Computed values

Calculations on a neutral O monovacancy (next to 1 Ta) in ScPb₂TaO₆ (Amm2, #38) (30-atom cell, from the pure elements) with DFT-PBEsol yield a formation energy of 5.40 eV.
With SevenNet-l3i5 (machine-learned potential), we obtain for a neutral B interstitial in Ni (I4/mmm) (under +1.5% of biaxial strain in the (001) plane, 27-atom cell, from the pure elements) a formation energy of -0.41 eV.
Calculations on a neutral Mg vacancy in Mg2GeO4 (Fd-3m) (28-atom cell, from the pure elements) with BLYP+D3 (remark: doubtful: it includes the strain energy of another functional's geometry) yield a formation energy of 9.42 eV.
With RPBE, we obtain for a neutral Se monovacancy in a sheet of Hf₃SnSe₂S₆ (36-atom cell, from the pure elements) (remark: doubtful: it includes the strain energy of another functional's geometry) a formation energy of 0.79 eV.
Calculations on a neutral In monovacancy in InAlO₃ (R3m, #160) (35-atom cell, from the pure elements) with PET-OMat-S (machine-learned potential) yield a formation energy of 7.47 eV.
Calculations on a neutral S monovacancy (site 4 of 6) in Cd₂HgS₃ (P3m1, #156) (36-atom cell, from the pure elements) with DFT-PBE (remark: doubtful: it includes the strain energy of another functional's geometry) yield a formation energy of 2.24 eV.
With DFT-r2SCAN, we obtain for a neutral Ge antisite on the Te site (next to 3 Bi and 3 Ge) in a sheet of ScGeBiTe₄ (28-atom cell, from the pure elements) a formation energy of 2.08 eV.
Calculations on a neutral Se monovacancy (site 3 of 3) in SnGe₃SSe₃ (Pm, #6) (32-atom cell, from the pure elements) with PET-MAD-S 1.6 (machine-learned potential) (remark: doubtful: it includes the strain energy of another functional's geometry) yield a formation energy of 2.70 eV.
Calculations on a neutral C-on-N antisite in Hf2Ti2C3N (R3m) (32-atom cell, from the pure elements) with LAK (remark: doubtful: it includes the strain energy of another functional's geometry) yield a formation energy of 1.94 eV.
With DFT-PBEsol, we obtain for a neutral Cu antisite on the Ti site (next to 8 Al and 4 Ti) in Ti₂CuAl (P4/mmm, #123) (32-atom cell, from the pure elements) a formation energy of 0.73 eV.
With optB88-vdW, we obtain for a neutral Mo monovacancy in MoReS₂Te₂ (Imm2, #44) (24-atom cell, from the pure elements) (remark: doubtful: it includes the strain energy of another functional's geometry) a formation energy of 2.45 eV.
With rev-vdW-DF2, we obtain for a neutral W monovacancy in TaWSe₄ (P6̄m2, #187) (24-atom cell, from the pure elements) a formation energy of 4.49 eV.
With DFT-PBEsol, we obtain for a neutral Al antisite on the In site in InAl₃O₆ (R3, #146) (40-atom cell, from the pure elements) a formation energy of -3.55 eV.
With WC, we obtain for a neutral N interstitial in FeCo2NiB4 (Amm2) (24-atom cell, from the pure elements) (remark: doubtful: it includes the strain energy of another functional's geometry) a formation energy of 3.74 eV.
With DFT-PBEsol, we obtain for a neutral N vacancy (site 1 of 2) in HfTi3C2N2 (Pmm2) (32-atom cell, from the pure elements) a formation energy of 3.28 eV.
With PET-OMAD-S (machine-learned potential), we obtain for a neutral Sn monovacancy in SnGeSi₄ (P1̄, #2) (36-atom cell, from the pure elements) a formation energy of 3.03 eV.
With AM05, we obtain for a neutral Si monovacancy (site 1 of 3) in SnSi₃Ge₄ (I2₁2₁2₁, #24) (32-atom cell, from the pure elements) (remark: doubtful: it includes the strain energy of another functional's geometry) a formation energy of 2.23 eV.
With DFT-PBE, we obtain for a neutral Ti vacancy (site 1 of 2) in HfZrTi2Se8 (Pm) (24-atom cell, from the pure elements) a formation energy of 4.52 eV.
Calculations on a neutral O interstitial in GaAlP2 (R3m) (under +4.5% of biaxial strain in the (0001) plane ({111} on the underlying cubic axes), 28-atom cell, from the pure elements) with DFT-PBE (remark: doubtful: it includes the strain energy of another functional's geometry) yield a formation energy of -2.01 eV.
Calculations on a neutral N monovacancy (site 2 of 2) in Sc₂GaN₃ (Immm, #71) (30-atom cell, from the pure elements) with PET-OMAD-S (machine-learned potential) yield a formation energy of 2.91 eV.
With DFT-PBE, we obtain for a neutral Sb vacancy in zinc-blende InSb (F-43m) (32-atom cell, Sb-rich) a formation energy of 2.18 eV.
Calculations on neutral O in an interstitial position in Al₂NP (R3m, #160) (under -1.5% of biaxial strain in the (0001) plane (on the ordered crystal's own axes), 28-atom cell, from the pure elements) with DFT (LDA) (remark: doubtful: it includes the strain energy of another functional's geometry) yield a formation energy of -2.79 eV.
Calculations on a neutral P monovacancy in Mg₄P₂Se (P4/mmm, #123) (28-atom cell, from the pure elements) with DFT-r2SCAN yield a formation energy of 0.17 eV.
Calculations on a neutral W monovacancy in C11b tungsten silicide (27-atom cell, Si-rich) with DFT-PBE yield a formation energy of 2.17 eV.
With DFT-PBEsol, we obtain for a neutral Sb-on-Al antisite in Al4AsSb3 (I-42m) (32-atom cell, from the pure elements) a formation energy of 1.76 eV.
Calculations on a neutral Te monovacancy (site 3 of 3) in BiSb₃Se₃Te₃ (P1, #1) (30-atom cell, from the pure elements) with PBEsol+D3(BJ) (remark: doubtful: it includes the strain energy of another functional's geometry) yield a formation energy of 1.86 eV.
With SevenNet-l3i5 (machine-learned potential), we obtain for a neutral Li interstitial in MgLiN (Imm2) (under -2.4% of biaxial strain in the (110) plane, 24-atom cell, from the pure elements) a formation energy of 1.44 eV.
Calculations on a neutral Te-on-Bi antisite (site 2 of 2) in GeBi2Sb2Te7 (P3m1) (36-atom cell, from the pure elements) with rVV10 yield a formation energy of 1.28 eV.
Calculations on a neutral Al vacancy in LuYAl2O6 (Imm2) (40-atom cell, from the pure elements) with r2SCAN+rVV10 (remark: doubtful: it includes the strain energy of another functional's geometry) yield a formation energy of 13.35 eV.
Calculations on neutral interstitial Sb in Sb₂Se₂Te (R3m, #160) (under +2% of biaxial strain in the (0001) plane, 35-atom cell, from the pure elements) with optB88-vdW (remark: doubtful: it includes the strain energy of another functional's geometry) yield a formation energy of 2.57 eV.
With MACE-MPA-0 (machine-learned potential), we obtain for a neutral C vacancy (site 5 of 5) in MoSi4C5 (P3m1) (40-atom cell, from the pure elements) a formation energy of 0.79 eV.
Calculations on a neutral O monovacancy in MgZnO₂ (R3̄m, #166) (52-atom cell, from the pure elements) with SevenNet-0 (machine-learned potential) yield a formation energy of 5.74 eV.